First-principles data

crystal  space group  case  method  result
cubic Y2O3  Ia-3  Hf on Y's site next to a vacancy of Y, charge -2, on the Y site with 6 O at 2.28 Å and the Y site with 6 O at 2.25 to 2.33 Å, atom: Hf with 6 O at 1.99 to 2.26 Å, part of the defect  r²SCAN  Hf Bader charge q (ground state) 2.58 e
hydroxylated monoclinic HfO2(-111), with 2.3 terminal OH and 2.3 bridging OH per nm²  -  surface Hf atom (bonded to 6 O, and to N of the adsorbate; 1.8 Å below the adsorbate-free surface's top heavy atom) beside intact adsorbed HNEtMe, coverage 0.76 per nm²  r2SCAN on r2SCAN+rVV10 geometries  ground-state QTAIM charge of Hf 2.65 e; Bader charge of Hf with the core hole (hole charge included) 2.77 e